Within optB86b-vdW, 2L α-In2Se3 (tetrahedral sides outward, AbBcA/BaCcB → AbBcA/CbAaC sliding) (vertical pressure P_z = 0.5 GPa, site labels in bottom-up order, uppercase anions) (remark: not checked against measurements) is found to have a monolayer 2D elastic constant C11 of 67.0 N/m and a monolayer 2D elastic constant C12 of 26.5 N/m.